Computed values

[DFT (r2SCAN)] V5Mo4 (space group I4/mmm), (110) surface, 12.9 Å film: density of states within about 0.2 eV of the Fermi level = 0.912 states/eV per atom
[HISS] BaMgAg2In intermetallic (space group I-4m2, #119), (100)-oriented surface, 9.0 Å film: density of states within about 0.2 eV of the Fermi level = 0.430 states/eV per atom
[DFT (PBEsol)] magnesium molybdenum silicide MgMo2Si2 (space group P4/mbm, #127), (100)-oriented surface, 6.6 Å film: density of states within about 0.2 eV of the Fermi level = 1.027 states/eV per atom
[hybrid DFT (HSE06)] magnesium yttrium copper germanide Mg2YCu2Ge2 (space group R-3m, #166): density of states within about 0.2 eV of the Fermi level = 0.179 states/eV per atom
[HISS] YZr4Ru5 intermetallic (space group P4/mmm, #123), (110)-oriented surface, 9.2 Å film: density of states within about 0.2 eV of the Fermi level = 0.598 states/eV per atom
[r2SCAN+D3(BJ)] CaSc4Zn5 (space group P4/mmm), (101) surface, 6.6 Å film: density of states within about 0.2 eV of the Fermi level = 0.930 states/eV per atom
[HSE12s] tungsten phosphide W2P3 (space group C2/m, #12), (001)-oriented surface, 7.6 Å film: density of states within about 0.2 eV of the Fermi level = 0.470 states/eV per atom
[hybrid DFT (HSE06)] Ti4AlSiN2 (space group P-6m2), (11-20) surface, 5.9 Å film: density of states within about 0.2 eV of the Fermi level = 0.371 states/eV per atom
[hybrid DFT (HSE06)] MgPd6Ag5 intermetallic (space group Cmmm, #65), (010)-oriented surface, 18.0 Å film: density of states within about 0.2 eV of the Fermi level = 0.297 states/eV per atom
[HISS] TaNi3 intermetallic (space group R-3m, #166), (0001)-oriented surface, 12.8 Å film: density of states within about 0.2 eV of the Fermi level = 0.297 states/eV per atom
[DFT (PBEsol)] zirconium carbide Zr3C (space group R-3m, #166), (11-20)-oriented surface, 4.9 Å film: density of states within about 0.2 eV of the Fermi level = 1.296 states/eV per atom
[DFT (PBEsol)] Ta4NbW (space group P4/mmm), (110) surface, 9.2 Å film (remark: doubtful): density of states within about 0.2 eV of the Fermi level = 1.075 states/eV per atom
[DFT (r2SCAN)] Mg5Bi intermetallic (space group P-62m, #189), (10-10)-oriented surface, 4.8 Å film (remark: doubtful): density of states within about 0.2 eV of the Fermi level = 0.717 states/eV per atom
[DFT (PBEsol)] LaScPd2 intermetallic (space group P4/mmm, #123), (110)-oriented surface, 9.5 Å film: density of states within about 0.2 eV of the Fermi level = 0.798 states/eV per atom
[PBEsol+D3(BJ)] CaMgAuIn (space group C2/m), (110) surface, 12.4 Å film: density of states within about 0.2 eV of the Fermi level = 0.557 states/eV per atom
[DFT (r2SCAN)] Hf3RhCu2 intermetallic (space group P4/mmm, #123): density of states within about 0.2 eV of the Fermi level = 1.011 states/eV per atom
[r2SCAN+D3(BJ)] V2Ru intermetallic (space group P-3m1, #164), (0001)-oriented surface, 13.3 Å film: density of states within about 0.2 eV of the Fermi level = 0.838 states/eV per atom
[DFT (r2SCAN)] magnesium cobalt boride MgCo2B2 (space group I4/mmm, #139): density of states within about 0.2 eV of the Fermi level = 0.228 states/eV per atom
[HSE12s+SOC] titanium tantalum aluminum nitride TiTaAlN (space group P-6m2, #187), (11-20)-oriented surface, 4.5 Å film: density of states within about 0.2 eV of the Fermi level = 0.403 states/eV per atom
[DFT (PBEsol)] PtPdCu2 intermetallic (space group Fm-3m, #225), (110)-oriented surface, 4.2 Å film: density of states within about 0.2 eV of the Fermi level = 1.356 states/eV per atom
[optB88-vdW] lanthanum nickel silicide La2Ni3Si2, (001)-cut slab, about 12 Å thick (on the ordered crystal's own axes), with Pt for the outermost Ni: density of states within about 0.2 eV of the Fermi level = 0.635 states/eV per atom
[hybrid DFT (HSE06)] NiSn intermetallic (space group P63/mmc, #194), (11-20)-oriented surface, 13.7 Å film: density of states within about 0.2 eV of the Fermi level = 0.417 states/eV per atom
[DFT (PBEsol)] tungsten titanium oxide WTi2O6 (space group P-31m, #162): density of states within about 0.2 eV of the Fermi level = 0.531 states/eV per atom, spin polarisation near the Fermi level = 42.90 %, shear modulus (Hill average) = 120.1 GPa, Young's modulus (Hill average) = 310.8 GPa, elastic constant C11 = 417.1 GPa, elastic constant C12 = 180.9 GPa
[DFT (PBEsol)] Ta4In intermetallic (space group I4/m, #87), (001)-oriented surface, 5.2 Å film (remark: doubtful): density of states within about 0.2 eV of the Fermi level = 1.091 states/eV per atom
[vdW-DF3-opt2] MgBi2 (space group C2/m), (100) surface, 10.2 Å film: density of states within about 0.2 eV of the Fermi level = 0.547 states/eV per atom
[r2SCAN+SOC] RhSn4 intermetallic (space group P4/nbm, #125), (101)-oriented surface, 8.5 Å film: density of states within about 0.2 eV of the Fermi level = 0.397 states/eV per atom
[DFT (r2SCAN)] TaNb2Al intermetallic (space group P4/mmm, #123), (110)-oriented surface, 11.9 Å film: density of states within about 0.2 eV of the Fermi level = 0.821 states/eV per atom
[hybrid DFT (HSE06)] NbPtSi (space group Pnma), (010) surface, 3.8 Å film: density of states within about 0.2 eV of the Fermi level = 0.466 states/eV per atom
[r2SCAN+SOC] LaPdGaAl intermetallic (space group R3m, #160), (11-20)-oriented surface, 6.4 Å film: density of states within about 0.2 eV of the Fermi level = 0.822 states/eV per atom
[hybrid DFT (HSE06)] Fe4Co3PtNi2 intermetallic (space group Amm2, #38), (010)-oriented surface, 7.2 Å film: density of states within about 0.2 eV of the Fermi level = 0.251 states/eV per atom, spin polarisation near the Fermi level = -28.84 %, largest spin moment on one atom = 3.434 μB
[DFT (LDA)] Pd2PtSn2 (space group Cmc21), (100) surface, 8.6 Å film: density of states within about 0.2 eV of the Fermi level = 0.512 states/eV per atom
[DFT (r2SCAN)] rock-salt AmP: density of states within about 0.2 eV of the Fermi level = 1.549 states/eV per atom, mean Fermi velocity = 1.870 10⁵ m/s, spin polarisation near the Fermi level = 99.83 %, largest spin moment on one atom = 6.181 μB